With r2SCAN, we obtain for LuMg2O6Ta [No. 146] (remark: the crystal is unstable) a driving force (−ΔE) for reaction with solid Si of 1.14 eV per Si atom.